HSE06 hybrid DFT predicts that the H-decorated O vacancy close to the interface of HfO2 on Ge(001) (0.4 Å into the amorphous HfO2 from interface 1, the upper (001) face of Ge against HfO2) (remark: one site in one model; this method missed its lab check) has a 73Ge isotropic hyperfine interaction at the main spin-bearing atom, charge state 0 of -204.4 MHz.